Computed values

DFT (PBEsol) run on V2Al [I4/mmm], neutral V vacancy, 27-atom cell, Al-rich finished: formation energy = 2.01 eV
r2SCAN meta-GGA run on MgMnTe2 [P-4m2] (remark: not the ground state) finished: volume per atom = 32.9 A^3/atom